DFT results

FeNi3 (P4/mmm) (on the lattice of FePt3) was studied in DFT-PBEsol, where its density of states N(E) averaged over approximately E_F ± 0.4 eV equals 1.676 states/eV per atom, its degree of spin polarisation around E_F equals -15.08 %, its largest local magnetic moment (spin contribution) equals 3.283 μ_B, its magneto-crystalline anisotropy energy per atom (positive values indicate an easy axis) equals 0.020 meV per atom, its K_MCA (> 0 for an easy axis) equals 0.225 MJ/m³ and its orbital part of the moment on the most strongly magnetic element equals 0.083 μ_B. Experiment gives unstrained FeNi3 (Cu3Au type, Pm-3m) an ordered moment of 2.97 μB (for Fe, ordered, neutron diffraction). Experiment gives unstrained FeNi3 (Pm-3m) a magnetic anisotropy constant of -0.0025 MJ/m³ (K1, atomically ordered). Within PET-MAD-S 1.6+D3(BJ) (machine-learned potential), Po2As2Se (R-3m) is found to have a formation energy per atom of 0.06 eV/atom. Within optB88-vdW, the Pd-In compound PdIn5 (P4/mmm) (ε_[110] = +1.5%, uniaxial) is found to have a density of states N(E) averaged over approximately E_F ± 0.2 eV of 0.375 states/eV per atom. Within PBEsol+DMFT, VPtSe4 (C2/m) is found to have a largest long-lived d-shell local moment in the paramagnetic state of 1.320 μ_B, a largest instantaneous d-shell magnetic moment of 2.135 μ_B and a quasiparticle mass enhancement factor m*/m_b of 2.521.